Calculated properties

gallium monoarsenide (GaAs), iron interstitial, charge +1, spin 3/2, about C3v symmetry, nucleus: Fe with 4 Ga at 2.56 to 2.62 Å and 6 As at 2.78 to 2.89 Å, part of the defect and with the most spin / PBEsol on HSE06 geometries (remark: transition-metal guests' couplings missed their lab check; the orbital term is left out, and may be large) / ⁵⁷Fe Fermi contact coupling: -12.7 MHz / iron-57 axial hyperfine constant (A∥ − A_iso)/2: 2.89 MHz
magnesium monoxide (MgO), iron replacing magnesium, charge 0, spin 2, about C2h symmetry, nucleus: Fe with 6 O at 2.12 to 2.15 Å, part of the defect and with the most spin / PBEsol on HSE06 geometries (remark: transition-metal guests' couplings missed their lab check; the orbital term is left out, and may be large) / ⁵⁷Fe Fermi contact coupling: -17.6 MHz / iron-57 axial hyperfine constant (A∥ − A_iso)/2: 5.39 MHz
cubic yttrium sesquioxide, iron replacing yttrium, charge 0, spin 5/2, on the Y site with 6 O at a mean 2.28 Å, about S6 symmetry, nucleus: Fe with 6 O at 2.12 to 2.13 Å, part of the defect and with the most spin / DD-PBE0 on HSE06 geometries (remark: transition-metal guests' couplings missed their lab check; the orbital term is left out, and may be large) / ⁵⁷Fe Fermi contact coupling: -21.4 MHz / iron-57 axial hyperfine constant (A∥ − A_iso)/2: -0.05 MHz